Simulation summary

DFT-PBEsol predicts that the band of the Mo-Cl stretch of Cl bonded to Mo (mixed with the skeletal bend at Mo bonded to three Cl and two O; one mode per cell) at the reacting site before the step O-MoOCl3* + H2S → O-MoOCl2(SH)* + HCl (earlier: MoOCl4 binds at O-H and loses Cl as HCl) on Q³ α-cristobalite SiO$_{2}$(101) surface (4.9 SiOH nm⁻²) (supercell cross-section 1.6 nm²) (remark: not checked against measurements; less sure, as it couples to atoms that were held) has an infrared band strength per cell for out-of-plane polarisation of 1.8 km/mol.